## Co6Ga5Al [Cmmm]
r²SCAN results
a-axis lattice constant: 4.017 angstrom
cell parameter along the b axis: 12.05 angstrom
unit-cell parameter c: 5.681 angstrom

## Mg3Pd5AuZn3 [Imm2]
GGA-PBEsol results
enthalpy of formation: -0.6 eV/atom